Computed values

crystal & space group & system & functional & remark & result \\
\hline
tetragonal SrPbSSe & P4/mmm, no. 123 & - & hybrid DFT (HSE06) & - & calculated smallest direct gap 1.408 eV \\
tetragonal KF$_2$ & I4/mmm, no. 139 & - & DFT (LDA) & - & calculated band gap 0.00 eV \\
AuCu5Ga2 & I4/mmm & - & DFT-PBEsol & - & bulk modulus 152 GPa \\
tetragonal BaCrNiAs$_2$ & I$\bar{4}$m2, no. 119 & at 12 GPa & hybrid DFT (HSE06) & doubtful & calculated band gap 0.00 eV \\
BaCd3O4 & Cmmm & - & hybrid DFT (HSE06) & - & formation energy -1.25 eV per atom \\
IrPdCuGa & F-43m & +2% biaxial strain in the (001) plane & hybrid DFT (HSE06) & without LO-TO splitting & highest zone-center phonon 209 cm⁻¹ \\
orthorhombic LaAlOTe$_2$ & Pca2$_1$, no. 29 & - & DFT-PBEsol & - & volume 24.4 Å³ per atom \\
tetragonal Mg$_2$ZnO$_3$ & P4/nmm, no. 129 & - & hybrid DFT (HSE06) & doubtful: it includes the strain energy of another functional's geometry & formation energy -2.38 eV per atom \\